Task: estimate the optB86b-vdW result for a two-layer WSSe stack with atomic planes Se, W, S, S, W, Se from bottom to top, under interlayer sliding from AbA BcB into AbA CaC stacking (vertical pressure Pz = 4 GPa, site labels in bottom-up order, uppercase anions) (remark: the same calculation in r2SCAN+rVV10 missed its lab check; sensitive to the choice of valence shells).
Answer: shear domain-wall width w from the Frenkel-Kontorova (FK) model 2.64 nm

Q: What does r2SCAN+rVV10 give for a parallel bilayer of GaSe-type AlS sliding from AbbA BccB to AbbA CaaC stacking (anion positions in capital letters, lowest atomic plane first) (remark: this method missed its lab check)?
A: The shear domain-wall width w from the Frenkel-Kontorova (FK) model is 4.75 nm.